{"compound": "ScB2As3", "space_group": "P-3m1, trigonal", "system": "at 4.5 GPa", "method": "DFT-r2SCAN", "density of states within about 0.4 eV of the Fermi level [states/eV per atom]": 0.474}
{"compound": "VCo2NiSi2", "space_group": "Pmc21", "system": "+2.4% biaxial strain in the (001) plane, other dimensions held", "method": "DFT (LDA)", "density of states within about 0.4 eV of the Fermi level [states/eV per atom]": 0.997, "spin polarisation near the Fermi level [%]": 13.51, "largest spin moment on one atom [μB]": 1.118}
{"compound": "W3NbS4Te4", "space_group": "P3m1, trigonal", "system": "+2.4% biaxial strain in the (0001) plane", "method": "r2SCAN+D3(BJ)", "remark": "doubtful", "density of states within about 0.4 eV of the Fermi level [states/eV per atom]": 0.223}
{"compound": "Sc2TeSe", "space_group": "P3m1, trigonal", "method": "PBE+D3(BJ)", "remark": "doubtful: the average over energy may be far from the value at the Fermi level itself, and can even change the other way", "density of states within about 0.4 eV of the Fermi level [states/eV per atom]": 0.593}
{"compound": "Zr4V4W3Re", "space_group": "C2/m, monoclinic", "system": "+1% uniaxial strain along [100]", "method": "AM05", "remark": "doubtful", "density of states within about 0.4 eV of the Fermi level [states/eV per atom]": 0.925}
{"compound": "FePd2Pt", "space_group": "Fmmm", "system": "spins ferromagnetic", "method": "DFT-r2SCAN", "density of states within about 0.4 eV of the Fermi level [states/eV per atom]": 0.710, "spin polarisation near the Fermi level [%]": -34.16, "largest spin moment on one atom [μB]": 3.478}
{"compound": "Ti2AlN3", "space_group": "C2/m", "method": "r2SCAN+SOC", "density of states within about 0.4 eV of the Fermi level [states/eV per atom]": 0.250}
{"compound": "skutterudite-type NiSb3", "method": "revPBE", "density of states within about 0.4 eV of the Fermi level [states/eV per atom]": 0.520}